monoclinic Tl2InUS4 (thallium indium uranium sulfide) (No. 10) was studied in r2SCAN+rVV10, where its average net Bader charge per Tl atom equals 0.58 e, its average net Bader charge per In atom equals 1.33 e, its average net Bader charge per U atom equals 1.97 e and its average net Bader charge per S atom equals -1.12 e. Within r²SCAN, tetragonal YGa2Si (yttrium gallium silicide) (No. 123) is found to have an average net Bader charge per Y atom of 1.52 e, an average net Bader charge per Ga atom of -0.34 e and an average net Bader charge per Si atom of -0.85 e. Within r²SCAN, orthorhombic Sc3C2F (No. 71) is found to have an average net Bader charge per Sc atom of 1.76 e, an average net Bader charge per C atom of -2.19 e and an average net Bader charge per F atom of -0.90 e. Within r²SCAN, hexagonal Na-Pt compound Na4Pt3 (No. 191) is found to have an average net Bader charge per Na atom of 0.76 e and an average net Bader charge per Pt atom of -1.01 e. W2Rh4Pt3 (C2/m) was studied in r²SCAN, where its average net Bader charge per W atom equals 1.14 e, its average net Bader charge per Rh atom equals -0.15 e and its average net Bader charge per Pt atom equals -0.56 e. Within r2SCAN+rVV10, double perovskite Cs2CuSbCl6 is found to have an average net Bader charge per Cs atom of 0.87 e, an average net Bader charge per Cu atom of 0.77 e, an average net Bader charge per Sb atom of 1.59 e and an average net Bader charge per Cl atom of -0.68 e. orthorhombic Mn-Rh-Cu compound Mn2RhCu (No. 25) was studied in r²SCAN, where its average net Bader charge per Mn atom equals 0.51 e, its average net Bader charge per Rh atom equals -0.78 e and its average net Bader charge per Cu atom equals -0.24 e. HfTiAl2 (P4/mmm) was studied in r²SCAN, where its average net Bader charge per Hf atom equals 0.61 e, its average net Bader charge per Ti atom equals 0.78 e and its average net Bader charge per Al atom equals -0.69 e. Within r2SCAN+rVV10, C7H7NS5 (P21/c) is found to have an average net Bader charge per C atom of -0.07 e, an average net Bader charge per H atom of 0.09 e, an average net Bader charge per N atom of -1.33 e and an average net Bader charge per S atom of 0.24 e. tetragonal Pt-Au-Al compound PtAuAl4 (No. 123) was studied in r²SCAN, where its average net Bader charge per Pt atom equals -4.20 e, its average net Bader charge per Au atom equals -3.45 e and its average net Bader charge per Al atom equals 1.91 e. Na2ZnSn3 (Cm) was studied in r²SCAN, where its average net Bader charge per Na atom equals 0.83 e, its average net Bader charge per Zn atom equals -0.12 e and its average net Bader charge per Sn atom equals -0.51 e. triclinic C8H10BrNO (No. 2) was studied in r2SCAN+rVV10, where its average net Bader charge per C atom equals 0.13 e, its average net Bader charge per H atom equals 0.21 e, its average net Bader charge per O atom equals -1.23 e, its average net Bader charge per N atom equals -1.19 e and its average net Bader charge per Br atom equals -0.73 e. Within r2SCAN+U, trigonal Ba6ZnMn2Cl6F12 (No. 147) is found to have an average net Bader charge per Ba atom of 1.70 e, an average net Bader charge per Zn atom of 1.23 e, an average net Bader charge per Mn atom of 1.63 e, an average net Bader charge per Cl atom of -0.75 e and an average net Bader charge per F atom of -0.85 e. Within r²SCAN, orthorhombic La6Ir3O (lanthanum iridium oxide) (No. 36) is found to have an average net Bader charge per La atom of 1.34 e, an average net Bader charge per Ir atom of -2.21 e and an average net Bader charge per O atom of -1.42 e. trigonal Sr3Mn2AlO9 (strontium manganese aluminum oxide) (No. 164) was studied in r2SCAN+U, where its average net Bader charge per Sr atom equals 1.62 e, its average net Bader charge per Mn atom equals 2.03 e, its average net Bader charge per Al atom equals 2.60 e and its average net Bader charge per O atom equals -1.28 e. monoclinic Y5SnS5 (yttrium tin sulfide) (No. 12) was studied in r2SCAN+rVV10, where its average net Bader charge per Y atom equals 1.85 e, its average net Bader charge per Sn atom equals -1.93 e and its average net Bader charge per S atom equals -1.46 e. Within r2SCAN+rVV10, Ca3La3YS8 (R-3m) is found to have an average net Bader charge per Ca atom of 1.48 e, an average net Bader charge per La atom of 1.75 e, an average net Bader charge per Y atom of 1.97 e and an average net Bader charge per S atom of -1.46 e. orthorhombic Y2PtSi3 (yttrium platinum silicide) (No. 69) was studied in r²SCAN, where its average net Bader charge per Y atom equals 1.75 e, its average net Bader charge per Pt atom equals -2.27 e and its average net Bader charge per Si atom equals -0.41 e. tetragonal La-Pd-Pt compound La8PdPt5 (No. 82) was studied in r²SCAN, where its average net Bader charge per La atom equals 1.38 e, its average net Bader charge per Pd atom equals -1.58 e and its average net Bader charge per Pt atom equals -1.89 e. Within r2SCAN+rVV10, orthorhombic TlAlSnTe3 (thallium aluminum tin telluride) (No. 63) is found to have an average net Bader charge per Tl atom of 0.48 e, an average net Bader charge per Al atom of 1.90 e, an average net Bader charge per Sn atom of 0.73 e and an average net Bader charge per Te atom of -1.04 e. Within r2SCAN+rVV10, rhombohedral NaAg2SbCl6 (No. 146) is found to have an average net Bader charge per Na atom of 0.89 e, an average net Bader charge per Ag atom of 0.62 e, an average net Bader charge per Sb atom of 1.71 e and an average net Bader charge per Cl atom of -0.64 e. C11H15NO2 (P21) was studied in r2SCAN+rVV10, where its average net Bader charge per C atom equals 0.16 e, its average net Bader charge per H atom equals 0.12 e, its average net Bader charge per O atom equals -1.19 e and its average net Bader charge per N atom equals -1.10 e. monoclinic Ag7PbF12 (silver lead fluoride) (No. 8) was studied in r²SCAN, where its average net Bader charge per Ag atom equals 0.99 e, its average net Bader charge per Pb atom equals 1.61 e and its average net Bader charge per F atom equals -0.71 e. Within r²SCAN, monoclinic CdZn2F6 (cadmium zinc fluoride) (No. 12) is found to have an average net Bader charge per Cd atom of 1.54 e, an average net Bader charge per Zn atom of 1.52 e and an average net Bader charge per F atom of -0.76 e.